Calculated properties

- Pt3Pb2TeS (R3m): DFT (PBEsol) formation energy from the elements -0.3 eV/atom
- NaLiNb2O6 (R3): MACE-MPA-0+D3(BJ) (machine-learned potential) formation energy from the elements -2.6 eV/atom
- orthorhombic ordered Mo$_{0.5}$W$_{0.5}$Si$_{2}$ (No. 59), (2,2) superlattice: PET-OMAD-S (machine-learned potential) formation energy from the elements -0.5 eV/atom
- HgZnSe2 (P63mc): PET-OMat-S (machine-learned potential) formation energy from the elements -0.4 eV/atom
- orthorhombic ordered Mg$_{0.25}$Zn$_{0.25}$Cd$_{0.5}$Te (No. 25), (2,2) superlattice: PET-OMat-S (machine-learned potential) formation energy from the elements -0.6 eV/atom
- orthorhombic Al$_{2}$Ga$_{2}$P$_{3}$N (No. 38), (1,1) superlattice: PET-OMAD-S (machine-learned potential) formation energy from the elements -0.5 eV/atom
- antiperovskite CdCNi3 (Pm-3m): DFT-LDA (remark: doubtful: it includes the strain energy of another functional's geometry) formation energy from the elements 0.0 eV/atom
- tetragonal Zr$_{2}$NiPtGe$_{2}$ (zirconium nickel platinum germanide) (No. 115), (4,4) superlattice: DFT (PBEsol) formation energy from the elements -0.9 eV/atom
- Bi$_{2}$SeTe$_{2}$, 2D sheet: PBE+D3(BJ) formation energy from the elements -0.2 eV/atom
- monoclinic intermetallic MnFeCoNi$_{2}$ (No. 7), (2,2) superlattice: DFT (PBE) formation energy from the elements 0.0 eV/atom
- FeCoPtNi (P4/mmm): PET-OMat-S (machine-learned potential) formation energy from the elements -0.1 eV/atom
- Hf3ZrSi2N2 (Pm): PET-MAD-S 1.6 (machine-learned potential) formation energy from the elements -1.2 eV/atom